DFT results

tetragonal Ti1 V1 Zn4 in P4/mmm, no. 123 by DFT-PBEsol → volume 13.8 Å^3/atom